Formula	Case	Method	Remark	Quadrupole coupling constant e²qQ/h of ⁷⁵As [MHz]	Site spin magnetisation (Voronoi-cell integration) [electrons]
GaAs	O_As-Si_Ga, charge +1, spin 1/2, about C1 symmetry, nucleus: As with 4 Ga at 2.44 to 2.46 Å, 2.46 Å from the atom with the most spin	PBEsol on HSE06 geometries	this charge is never the stable one	-19.4	0.049